Computed values

compound & space group & system & functional & result & measured \\
\hline
cubic Ba$_{2}$TiSnO$_{6}$ & Fm-3m & positive charge carriers (holes) & r²SCAN+SOC & highest power factor over relaxation time (300 K) 36 ×10¹⁰ W/(m K² s); highest power factor over relaxation time (600 K) 62 ×10¹⁰ W/(m K² s); highest power factor over relaxation time (900 K) 76 ×10¹⁰ W/(m K² s) & - \\
orthorhombic C$_{2}$H$_{8}$Cl$_{2}$MnN$_{4}$O$_{2}$ & Iba2 & - & r²SCAN+rVV10 and HSE06 & static dielectric constant 6.4 & - \\
trigonal BaB$_{12}$H$_{12}$ (barium dodecahydro-closo-dodecaborate) & P31c & - & r2SCAN & largest shear thickness coupling k2 1.5 %; largest clamped film e31f 0.10 C/m²; largest harvesting figure 0.27 GPa & - \\
massicot (lead(II) oxide) & - & - & r²SCAN+rVV10 & energy above hull 0.0 meV/atom; cohesive energy 4.24 eV/atom; density 9.64 g/cm³; formation energy with spin-orbit coupling -1.150 eV/atom & cohesive energy 3.4134 eV per atom (yellow, 0 K), density 9.63 g/cm³ (massicot), formation enthalpy -217.3 kJ/mol (massicot (yellow), 298.15 K) \\